- ordered Mo₀.₅W₀.₅STe [P6̄m2, No. 187], neutral W-site vacancy, 24-atom simulation cell: rev-vdW-DF2 average outward relaxation of the first-neighbor shell around the defect 0.069 angstrom, maximum atomic displacement in the host lattice 0.108 angstrom